the aqueous half-reaction [Co(H2PO4)(H2O)5]²⁺ + e⁻ ⇌ [Co(H2PO4)(H2O)5]⁺, ligand, in any protonation state: phosphate
functional: ωB97M-V/SMD//B3LYP-D4 with 12 explicit outer waters
remark: the method's mean absolute error on like measurements is 0.19 V; a structure keeps a stray imaginary mode
standard reduction potential vs SHE: 1.79 V

aqueous half-reaction [Ti(OH)(H2O)5]³⁺ + H⁺ + e⁻ ⇌ [Ti(H2O)6]³⁺
functional: ωB97M-V/SMD//B3LYP-D4 with 12 explicit outer waters
remark: the method's mean absolute error on like measurements is 0.19 V
standard reduction potential vs SHE: 0.51 V

aqueous half-reaction [Au(H2O)4]³⁺ + 2 e⁻ ⇌ [Au(H2O)2]⁺ + 2 H2O
functional: DLPNO-CCSD(T)/CBS//B3LYP-D4 plus ωB97M-V/SMD solvation with no outer waters and a literature proton hydration energy
remark: the same calculation in ωB97M-V/SMD missed its lab check; the method's mean absolute error on like measurements is 0.29 V
standard reduction potential vs SHE: 2.38 V

the aqueous half-reaction [Fe(CH3N5)(OH)(H2O)4]²⁺ + e⁻ ⇌ [Fe(CH2N5)(H2O)5]⁺, ligand, in any protonation state: 5-aminotetrazolate
functional: ωB97M-V/SMD//B3LYP-D4 with no outer waters and a literature proton hydration energy
remark: this method missed its lab check; the method's mean absolute error on like measurements is 0.49 V
standard reduction potential vs SHE: 1.17 V

aqueous half-reaction [MoCl5(H2O)] + e⁻ ⇌ [MoCl5(H2O)]⁻
functional: PBE0-D3(BJ)/SMD//B3LYP-D4 with 12 explicit outer waters
remark: the method's mean absolute error on like measurements is 0.19 V; a species often fell apart among outer waters
standard reduction potential vs SHE: 1.60 V

aqueous half-reaction [IrCl6]²⁻ + e⁻ ⇌ [IrCl6]³⁻
functional: r2SCAN-D4/SMD//B3LYP-D4 with 12 explicit outer waters
remark: the method's mean absolute error on like measurements is 0.30 V
standard reduction potential vs SHE: 0.71 V

aqueous half-reaction [Ce(OH)4(H2O)2] + H⁺ + e⁻ ⇌ [Ce(OH)3(H2O)3]
functional: ωB97M-V/SMD//B3LYP-D4 with no outer waters
remark: this method missed its lab check; the method's mean absolute error on like measurements is 0.49 V
standard reduction potential vs SHE: 0.94 V

aqueous half-reaction [MnF(H2O)5]²⁺ + e⁻ ⇌ [MnF(H2O)5]⁺
functional: PBE0-D3(BJ)/SMD//B3LYP-D4 with no outer waters and a literature proton hydration energy
remark: the same calculation in ωB97M-V/SMD missed its lab check; the method's mean absolute error on like measurements is 0.38 V
standard reduction potential vs SHE: 1.50 V